CdK4As2 [R-3m] was studied in r2SCAN, where its m_e* equals 0.26 m0.
Within PBEsol, Zr5SnN8 [R-3m] is found to have a m_e* of 0.38 m0.
Within PBEsol, Al2GaN3 [P3m1] ((10-10) plane strained biaxially by +1.5%, remaining dimensions unchanged) is found to have a m_e* of 0.23 m0.
Within r2SCAN, NaK2Cl3 [I4/mmm] (biaxial ε_∥ = -1%, (001) plane) is found to have a m_e* of 0.45 m0.